compound	case	theory	remark	isotropic ¹⁷⁷Hf hyperfine coupling a [MHz]	axial ¹⁷⁷Hf hyperfine coupling b (A∥ = a + 2b) [MHz]
m-hafnium(IV) oxide	complex of a substitutional Ca impurity at the Hf site and a substitutional Si impurity at the Hf site, charge -1, spin 1/2, about C1 symmetry, nucleus: Hf with 7 O at 2.05 to 2.23 Å, 3.1 Å from the atom with the most spin	HSE06	this charge is never the stable one; the isotropic part lacks core polarization	-9.29	-0.46